Computed values

Task: estimate the PBEsol result for PtSeTe [P21/m].
Answer: formation energy per atom -0.40 eV atom⁻¹

Task: estimate the vdW-DF-cx result for K2S4SrZn2 [C2/m, #12] (remark: doubtful: it includes the strain energy of another functional's geometry).
Answer: formation energy per atom -1.34 eV atom⁻¹

Task: estimate the r²SCAN result for Co3GeMn2 [P-3m1, #164] (remark: doubtful: it includes the strain energy of another functional's geometry).
Answer: formation energy per atom -0.26 eV atom⁻¹

Q: What does SevenNet-0 (machine-learned potential) give for Ce3SnS8 [Pm-3m]?
A: The formation energy per atom is -1.32 eV atom⁻¹.

Q: What does HSE06 give for Cd3HgMgSeTe4 [Cm, #8]?
A: The formation energy per atom is -0.64 eV atom⁻¹.

Task: estimate the PET-OMat-S (machine-learned potential) result for Ca3PSb2 [P63, #173].
Answer: formation energy per atom -0.90 eV atom⁻¹

Q: What does LDA give for GeNi2Si [Pmc21, #26] (remark: doubtful: it includes the strain energy of another functional's geometry)?
A: The formation energy per atom is -0.43 eV atom⁻¹.

Q: What does SevenNet-0 (machine-learned potential) give for Co5Fe7Pd2 [P4/mmm, #123]?
A: The formation energy per atom is -0.03 eV atom⁻¹.